Calculated properties

Ca3Mg2RuO3 in P4/mmm | r2SCAN+rVV10 | B0: 107 GPa